DFT results

Q: What does GGA-PBEsol give for a sheet of VReS4 (-1% biaxial strain in its plane) (remark: doubtful)?
A: The hole effective mass mh* harmonically averaged over directions is 1.561 m0.

Task: estimate the PBE+D3(BJ) result for cubic CsO4Cl (F-43m) (+1% uniaxial strain along [110]) (remark: doubtful).
Answer: hole effective mass mh* harmonically averaged over directions 4.246 m0